DFT results

At the LAK ΔSCF on r2SCAN geometries level, an O atom (of a hydroxyl; neighbours In at 2.32 Å (which has 6 O), In at 2.32 Å (5 O), In at 2.38 Å (5 O); H at 0.977 Å; 0.98 Å from the defect) at an O vacancy holding two H (charge +2; as one H on metal and a hydroxyl; the missing O was bonded to 4 In; nearest metals In at 2.1 Å, In at 2.1 Å, In at 2.4 Å, In at 2.6 Å and In at 3.5 Å) in In2O3 (amorphous) (remark: a learned potential made the glass; without the cell's charged background, about 0.2 eV higher per unit of positive charge) shows an O 1s core-level binding energy shift relative to the O average in the defect-free film of 2.46 eV.